r²SCAN + T-matrix and Boltzmann transport run on InAs (indium arsenide), point defect F_As, defect charge +2, F in a relaxed off-site position, scattering by free carriers excluded, 1e20 defects per cm³ (remark: this method missed its lab check on dopants that give free carriers; the defect's scattering is probably a little low; the host's gap nearly or wholly closes in this functional; rough, as a distortion around the defect is nearly unstable) finished: phonon thermal conductivity at 200 K = 10.4 W/mK, phonon thermal conductivity at 400 K = 6.36 W/mK, phonon thermal conductivity at 600 K = 4.66 W/mK
RPBE//rev-vdW-DF2 run on adsorbed O atom on the Si-terminated CoSi2(111) surface precovered with 5.4 SiCl/nm², surface cell area 1.12 nm² (remark: the same calculation in rev-vdW-DF2 missed its lab check on clean surfaces) finished: E_f (vs. H2O(g), H2(g)) = 0.26 eV, shift in adsorption energy vs. the clean surface (positive if weaker) = 0.08 eV
PBE0-D3(BJ)/SMD//B3LYP-D4 run on aqueous cleavage of the Si-O bond of Si(OH)2-O in the ring Si(OH)2O(SiH2O)2 (a cluster model of strained SiO2) by F⁻, 3 added explicit waters, c(etchant) = 1 mol/L, along the associative path (remark: this method missed its lab check; the change with temperature is unreliable) finished: log10 of the Eyring rate constant per bond (s⁻¹) at 80 °C and 1 M etchant = 4.3
RPBE run on interstitial N at the IrAl(110)/Ta-terminated WC-type TaN(0001) interface, 1 solute per 1.14 nm², 9:16 surface unit cell match, twist angle 5.9°, TaN strain -0.4% and -4.2% (remark: the same calculation in r2SCAN missed its lab check; an idealized interface, with no sites tried inside the TaN; the conductor would break within itself first) finished: Rice-Wang ΔW_sep per solute, solute retained on the cleaved TaN surface (< 0 embrittling) = -2.20 eV
transition-state theory on ωB97M-V//r²SCAN+rVV10 run on hydroxylated α-cristobalite SiO2(101) with 4.9 single silanols per nm², reaction O-Sn(NMe2)3* + OH → O-Sn(NMe2)2(NMeCH2)* + H2O (hydrogen abstraction by a radical; following O-H* + Sn(NMe2)4 → O-Sn(NMe2)3* + HNMe2; the grafted Sn is bonded to one O of the surface), 1.63 nm² surface cell (remark: not checked against measurements; depends on whether the radical takes a hydrogen bond; the products lie above the transition state; the surface has already gained unpaired spins) finished: log10 of the surface reaction rate constant in s⁻¹, starting from the adsorbed state, at 100 °C = 3.0, log10 of the surface reaction rate constant in s⁻¹, starting from the adsorbed state, at 200 °C = 4.9, log10 of the surface reaction rate constant in s⁻¹, starting from the adsorbed state, at 300 °C = 6.2, log10 of the surface reaction rate constant in s⁻¹, starting from the adsorbed state, at 400 °C = 7.1
DD-PBE0 on HSE06 geometries run on GaN (gallium nitride), N_i–N_i, charge +1, spin 1/2, about C1 symmetry, nucleus: N with 1 N at 1.40 Å and 3 Ga at 1.94 to 2.01 Å, 1.4 Å from the atom with the most spin finished: ¹⁴N isotropic hyperfine coupling constant = -0.73 MHz, dipolar hyperfine coupling T of ¹⁴N (A∥ = A_iso + 2T) = 2.48 MHz, C_Q(¹⁴N) = 4.27 MHz, Voronoi spin population of the atom = 0.040 electrons
r²SCAN+rVV10 run on initially clean Cu(111) after adsorption of 6.1 F atoms per nm², reaction F(g) → F(surface), 0.66 nm² surface cell (remark: this method missed its lab check) finished: mean differential reaction energy over the range from zero to this coverage = -4.05 eV
r²SCAN+rVV10 run on sphalerite-type GaN with Zn and Nb occupying 25% and 12.5% of the cation sublattice, respectively, cell and ions relaxed to zero stress, single Ga30Zn12Nb6N48 SQS cell (remark: not checked against measurements) finished: lattice parameter a = 4.558 Å
HSE06 hybrid DFT run on InGaZnO4 (P2/m), Al on Ga's site next to Zn on Ga's site, Ga and Zn ordered in rows, charge 0, spin 1/2, about Cs symmetry, nucleus: Ga with 5 O at 1.88 to 2.19 Å, 4.06 Å from the atom with the most spin, mean of 2 alike (remark: the isotropic part lacks core polarization) finished: ⁶⁹Ga principal hyperfine coupling constant (smallest in magnitude) = -3.59 MHz, intermediate-magnitude principal value of the ⁶⁹Ga hyperfine tensor = -4.18 MHz, ⁶⁹Ga principal hyperfine coupling constant (largest in magnitude) = -4.55 MHz
CCSD(T)//ωB97X-D3(BJ) run on loss of I⁻ from SiFI3 on gas-phase electron attachment to leave neutral SiFI2 (remark: not checked against measurements) finished: 0 K thermochemical limit for the reaction = 0.00 eV
ωB97X-D3(BJ) run on gaseous AlCl2(NHtBu)⁺, doublet, cation of: (tert-butylamido)dichloroaluminium finished: Al–Cl interatomic distance (central atom to ligand) = 2.041 Å, d(Al–N) = 1.902 Å, angle between two Al–Cl bonds = 134 °, θ(Cl–Al–N) = 113 °
r²SCAN + T-matrix and Boltzmann transport run on InP (indium phosphide), point defect Ge_P, q = -1, without phonon-carrier scattering (remark: this method missed its lab check on dopants that give free carriers; the defect's scattering is probably a little low) finished: k_L (300 K, defect conc. 1e17 cm⁻³) = 64.1 W/mK, lattice component of the thermal conductivity at room temperature with 1 × 10¹⁸ defects per cm³ = 63.2 W/mK, lattice thermal conductivity at room temperature for a defect concentration of 1 × 10¹⁹ cm⁻³ = 56.5 W/mK, lattice thermal conductivity at room temperature for a defect concentration of 1 × 10²⁰ cm⁻³ = 36.2 W/mK, phononic thermal conductivity at room temperature with 1 × 10²¹ defects per cubic centimetre = 18.8 W/mK
harmonic transition-state theory on RPBE//rev-vdW-DF2 run on reaction Ir(acac)* + O* → Ir* + CH3C(O)2CHC(CH3)O* on Ir(111), acac: acetylacetonate (remark: the saddle is only one stage's, and another may be higher; DFT didn't follow the whole path) finished: log10 of the site-normalized forward rate constant in s⁻¹ at unit coverages, 200 °C = -3.4, log10 of the site-normalized forward rate constant in s⁻¹ at unit coverages, 300 °C = -0.4, log10 of the site-normalized forward rate constant in s⁻¹ at unit coverages, 400 °C = 1.7, log10 of the reverse rate constant in s⁻¹ at 300 °C, per site at unit coverages = 7.3
optB86b-vdW run on 2D heterojunction of monolayer PtS2 and polar α-In2Se3-structured monolayer Ga2S3, (1×1) on (1×1), polar sheet strained to be commensurate, its out-of-plane polarisation away from the PtS2 stacked on its six-fold coordinated side (remark: not checked against measurements) finished: interlayer binding energy per unit area = 21.90 meV/Å², van der Waals gap (distance between facing atomic planes) = 2.910 Å, V(top vacuum) − V(bottom vacuum) = -1.605 V
HSE06 hybrid DFT run on an N vacancy near the interface of pseudomorphic Al0.25Ga0.75N on GaN(0001), 4.1 Å into the Al0.25Ga0.75N from interface 2, the N face, (000-1), of GaN against Al0.25Ga0.75N, at a site bonded to 1 Al + 3 Ga (remark: one site in one model; shallow levels aren't counted) finished: most stable defect charge state with the Fermi energy at the valence-band maximum of GaN = 3 e, q(E_F = E_CBM), GaN = 0.00 e
ωB97X-D3(BJ) run on gaseous SiH2(NCMe), name: (acetonitrile)dihydridosilicon finished: Si–H interatomic distance (central atom to ligand) = 1.517 Å, d(Si–N) = 1.941 Å, angle between two Si–H bonds = 95 °, θ(H–Si–N) = 89 °
HSE06 on r²SCAN geometries run on In-Ga-Zn oxide (amorphous, 1:1:2 metal atomic ratio), In atom (neighbours O at 2.11, 2.12, 2.13, 2.15 and 2.19 Å; nearest metal Zn at 2.89 Å; 3.03 Å from the defect) at an O vacancy holding two H (charge +1; as two H on metals; the missing O was bonded to 1 Ga and 2 Zn; nearest metals Ga at 1.9 Å, Zn at 2.0 Å, Zn at 2.2 Å, Zn at 3.2 Å and Ga at 3.3 Å) (remark: a learned potential made the glass; the structure isn't a minimum in HSE06; this method's Ga and In couplings were 30 to 70% too small in two measured radicals; the isotropic part lacks core polarization; this form is never the stable one in HSE06) finished: isotropic hyperfine parameter a for In-115 = -30.6 MHz, principal value of A(¹¹⁵In) with the smallest magnitude = -29.5 MHz, principal value of A(¹¹⁵In) with the second-largest magnitude = -30.7 MHz, ¹¹⁵In HFCC (largest-magnitude principal component) = -31.7 MHz
transition-state theory on rev-vdW-DF2//r²SCAN+rVV10 run on bare Co(0001), reaction HfCl4 → HfCl3* + Cl* at a full inhibitor layer of acetic acid (bound by AcOH → C2H3O2* + ½ H2; 6.8 per nm²), 1.47 nm² cell, gas at 10 Pa (remark: not checked against measurements; from a constrained structure, not a true saddle; the inhibitors move aside, over an unknown barrier; the product can fall back, so it assumes a further step that takes 1 s; the top may be a constrained point on the way into the layer; with estimated vibrations) finished: log₁₀ of the net reaction rate per surface site (s⁻¹) at 150 °C, side reactions ignored = -2.4, log₁₀ of the net reaction rate per surface site (s⁻¹) at 250 °C, side reactions ignored = -4.3, log₁₀ of the net reaction rate per surface site (s⁻¹) at 350 °C, side reactions ignored = -5.6
rev-vdW-DF2 on r²SCAN+rVV10 geometries run on one Mo atom on a substrate-free GaSe single layer with an isolated Se vacancy in the uppermost Se plane (remark: not checked against measurements; the top is a crossing of two electronic states; leaving the opening costs more) finished: E_b for penetration through the sheet, from the most stable site = 4.01 eV
ωB97X-D3(BJ) run on gaseous TaO2Br⁻, doublet, anion of: bromodioxotantalum finished: Hirshfeld charge of the tantalum atom = 0.38 e, Hirshfeld atomic charge of each O = -0.53 e, Hirshfeld charge of the bromine atom = -0.33 e, Hirshfeld spin population on the Ta atom = 0.97, Hirshfeld spin on each O = 0.00, Hirshfeld spin population on the Br atom = 0.03
ωB97M-V//ωB97X-D3(BJ) run on gaseous CHCl2Br, name: bromodichloromethane finished: vertical ionisation energy (VIE) = 10.82 eV, adiabatic IE = 10.52 eV
PBEsol (partly with r²SCAN force constants) + T-matrix and Boltzmann transport run on bixbyite In2O3 (Ia-3, cubic), indium vacancies, 1 × 10²⁰ cm⁻³ defects in the -3 charge state on C2 indium sites, excluding phonon scattering by free carriers (remark: the same calculation in r2SCAN missed its lab check on dopants that give free carriers; the defect's scattering is probably a little low; the change in the bonds probably reaches beyond the atoms calculated; a lower structure may have been missed; this charge state may not be the stable one) finished: phonon thermal conductivity at 200 K = 14.2 W/mK, phonon thermal conductivity at 400 K = 7.45 W/mK, phonon thermal conductivity at 600 K = 5.30 W/mK
r²SCAN+rVV10 run on vacuum-separated ZrO2 (100) slab containing 4 cation planes and constructed from the non-centrosymmetric orthorhombic structure (space group Pca2_1), c-axis polarization, 2 H2O added to each side of the slab, in-plane cell area 26 Å² (remark: not checked against measurements) finished: mean surface M–(μ_2-O) bond distance = 2.02 Å, average Bader charge of 2-fold coordinated surface O = -1.26 e, mean surface M–(μ_3-O) bond distance = 2.14 Å, average Bader charge of 3-fold coordinated surface O = -1.34 e, mean bond distance from surface OH to its 2 neighbouring cations = 2.21 Å, ⟨q_Bader⟩ of μ_2-OH at the surface = -0.70 e
r²SCAN on HSE06 geometries run on 4H-SiC (P63mc, hexagonal), Ti_Si–V_C, 4H polytype, charge +1, spin 1/2, on the hexagonal site of C and the quasi-cubic site of Si, about Cs symmetry, nucleus: Ti with 3 C at 2.00 to 2.13 Å, part of the defect and with the most spin (remark: transition-metal guests' couplings missed their lab check; much of the isotropic part may be the PAW potential's error; the orbital term is left out, and may be large; in a test radical the isotropic part was over 25% off the all-electron value) finished: isotropic HFCC of titanium-47 = -5.27 MHz